Al2Zn3Ba3KSi18 (P23), (110) surface by r2SCAN => surface energy γ 0.89 J m⁻²
In3ZnPd3Rh (P4/nmm), (201) surface by r2SCAN => surface energy γ 1.10 J m⁻²
La8PdTa7O31F (P1), (100) surface by r2SCAN => surface energy γ 1.11 J m⁻²
TlOHF2 (R3m), (10-11) surface by r2SCAN+rVV10 => surface energy γ 0.20 J m⁻²
W2Cr3Ga (P-3m1), (20-21) surface by r2SCAN => surface energy γ 3.04 J m⁻²
Sc3CSb (Pm-3m), (100) surface by r2SCAN+rVV10 => surface energy γ 1.26 J m⁻²
InTa35TiSi17C18 (P3m1), (10-10) surface by r2SCAN => surface energy γ 1.95 J m⁻²
In3Mg2 (Cmmm), (041) surface by r2SCAN+rVV10 => surface energy γ 0.67 J m⁻²
Mg2SrBa5Si4O16 (P2), (101) surface by r2SCAN => surface energy γ 0.97 J m⁻²
Bi2O2Te (I4/mmm), (001) surface by r2SCAN+D4 (remark: may be polar) => surface energy γ 1.13 J m⁻²
Ge2Ta2O9 (C2/c), (100) surface by r2SCAN => surface energy γ 0.93 J m⁻²
VTi2CrN4 (I-4m2), (100) surface by r2SCAN => surface energy γ 1.34 J m⁻²
Zr2S (Pnma), (201) surface by r2SCAN+rVV10 => surface energy γ 1.66 J m⁻²
Ga14InSbO24 (P1), (110) surface by r2SCAN => surface energy γ 0.50 J m⁻²
Li3VO4 (Pmn21), (120) surface by r2SCAN+U+rVV10 => surface energy γ 0.68 J m⁻²
Ra3GaN3 (P63/m), (10-12) surface by r2SCAN => surface energy γ 0.43 J m⁻²